DFT results

HZO [Pc, no. 7], point defect Ga_Hf, polar orthorhombic phase, Hf and Zr in alternate (001) planes, charge +1, spin 1, about C1 symmetry, nucleus: Zr with 7 O at 2.02 to 2.35 Å, 2.35 Å from the atom with the most spin by PBEsol on HSE06 geometries (remark: a lower, rearranged state exists; the isotropic part lacks core polarization) -> anisotropic component (A∥ − A_iso)/2 of the ⁹¹Zr hyperfine tensor 0.13 MHz
monoclinic zirconium dioxide [P21/c, no. 14], H_i-H_i complex, charge -1, spin 1/2, about C1 symmetry, nucleus: Zr with 7 O at 2.04 to 2.31 Å, 4.01 Å from the atom with the most spin by DD-PBE0 on HSE06 geometries (remark: hardly checked against measurements for such a metal; this charge is never the stable one; the orbital term is left out, and may be large; the isotropic part lacks core polarization) -> anisotropic component (A∥ − A_iso)/2 of the ⁹¹Zr hyperfine tensor 0.76 MHz